Computed values

## MoWZrS6, sheet
HSE06 results
ionization potential (IP): 6.63 eV